Simulation summary

According to HSE06 on r²SCAN geometries, an O atom (bonded to 2 In and 2 Zn; 3.53 Å from the defect) at interstitial H (charge +1; as a hydroxyl; nearest metals Zn at 2.6 Å, Zn at 2.6 Å, In at 2.8 Å, In at 2.9 Å and Ga at 3.2 Å) in low-density amorphous InGaZnO4 (5.24 g/cm³) (remark: such values missed their lab check; a learned potential made the glass) has a ¹⁷O quadrupole coupling C_Q (eQV_zz/h) of 3.28 MHz.